The (110) face of BaVS3 [No. 20] (11.4 Å slab) was studied in HSE, where its maximum local spin moment equals 1.028 μ_B.
A sheet of Sb2Se3 [P21/c] (2 layers) was studied in TM, where its electron effective mass m* equals 0.37 m₀.